| compound | case | theory | max. Hirshfeld spin on any one Cl atom | Hirshfeld spin population on the tetrahydrofuran ligand |
|---|---|---|---|---|
| gaseous WCl5(thf) | name: pentachloro(tetrahydrofuran)tungsten | ωB97X-D3(BJ) | 0.08 | 0.02 |